DFT (LDA) gives the (11-20) surface of Ga3NPSb (P3m1) (7.5 Å film) (remark: doubtful: it includes the strain energy of another functional's geometry) a γ_surf of 0.32 J/m2.

EAM (force field) gives the (10-10) Co5Al surface (P-62m) (thickness t = 14.9 Å) a γ_surf of 2.26 J/m2.

PET-OMat-S (machine-learned potential) gives the (100) surface of HfNi2Cu (I4/mmm) (7.5 Å film) a γ_surf of 2.02 J/m2.

SevenNet-0 (machine-learned potential) gives the (001) surface plane of lanthanum orthoantimonate (LaSbO4) (C2/c) (thickness t = 8.2 Å) a γ_surf of 0.93 J/m2.

PET-OMat-S (machine-learned potential) gives the (100) Co2PdSi2 surface (P4/mbm) (thickness t = 6.6 Å) a γ_surf of 2.05 J/m2.

optPBE-vdW predicts that the (100) surface of SnTe5 (P2/m) (11.0 Å film) (remark: doubtful: it includes the strain energy of another functional's geometry) has a γ_surf of 0.39 J/m2.

DFT-r2SCAN predicts that the (10-10) Sc8Te surface (P-62m) (thickness t = 21.7 Å) has a γ_surf of 1.40 J/m2.

DFT (LDA) predicts that the (101) YGa6 surface (P4/nbm) (thickness t = 9.2 Å) (remark: doubtful: it includes the strain energy of another functional's geometry) has a γ_surf of 1.14 J/m2.

TM predicts that the (010) SrPtIn surface (Pnma) (thickness t = 4.5 Å) (remark: doubtful: it includes the strain energy of another functional's geometry) has a γ_surf of 0.91 J/m2.

DFT-r2SCAN predicts that the (001) surface plane of chromium (Cr) (Pm-3n) (thickness t = 6.2 Å) has a γ_surf of 3.77 J/m2. When Cr (Im-3m) is measured, the mean surface energy is 2.3 J/m² (solid at melting point).

PET-OMat-S (machine-learned potential) predicts that the (001) surface of KLiO (Cmce) (6.4 Å film) has a γ_surf of 0.66 J/m2.

DFT-HSE06 predicts that the (10-10) TiRhP surface (P-62m) (thickness t = 21.5 Å) (remark: doubtful: it includes the strain energy of another functional's geometry) has a γ_surf of 2.51 J/m2.

r²SCAN+SOC gives the (110) CuBiSF2 surface (Cmcm) (thickness t = 7.3 Å) (remark: doubtful: it includes the strain energy of another functional's geometry) a γ_surf of 0.24 J/m2.

DFT-HSE06 predicts that the (001) Fr2HgF2Cl2 surface (I4/mmm) (thickness t = 8.0 Å) has a γ_surf of 0.03 J/m2.

DFT-r2SCAN gives the (100) Ag2Al surface (P4/nmm) (thickness t = 8.6 Å) a γ_surf of 1.02 J/m2.

PET-OMat-S+D3(BJ) (machine-learned potential) gives the (010) ordered Mg0.5Zn0.5O surface (Pmc2_1) (thickness t = 16.8 Å) a γ_surf of 1.53 J/m2.

DFT-HSE06 gives the (110) Mg3Sc4Ru surface (P4/mmm) (thickness t = 6.8 Å) (remark: doubtful: it includes the strain energy of another functional's geometry) a γ_surf of 1.33 J/m2.

DFT-HSE06 predicts that the (110) Nb2MoNi surface (P4/mmm) (thickness t = 9.1 Å) (remark: doubtful: it includes the strain energy of another functional's geometry) has a γ_surf of 2.37 J/m2.

DFT-HSE06 gives the (100) IrGe surface (Pnma) (thickness t = 13.9 Å) (remark: doubtful: it includes the strain energy of another functional's geometry) a γ_surf of 2.31 J/m2.

DFT-PBEsol gives the (101) Ta3Nb2Au surface (P4/mmm) (thickness t = 12.6 Å) a γ_surf of 2.58 J/m2.

DFT-HSE06 predicts that the (10-10) ScPd2Ga surface (P6_3/mmc) (thickness t = 11.1 Å) (remark: doubtful: it includes the strain energy of another functional's geometry) has a γ_surf of 1.68 J/m2.

MACE-MPA-0 (machine-learned potential) gives the (101) Rh2AgSn2 surface (P4/mbm) (thickness t = 11.4 Å) a γ_surf of 0.92 J/m2.

DFT-PBEsol predicts that the (100) TbCuSb2 surface (P4/nmm) (thickness t = 8.6 Å) has a γ_surf of 0.99 J/m2.

DFT-HSE06 gives the (0001) CoNi2Cu2 surface (P-3m1) (thickness t = 10.2 Å) (remark: doubtful: it includes the strain energy of another functional's geometry) a γ_surf of 0.85 J/m2.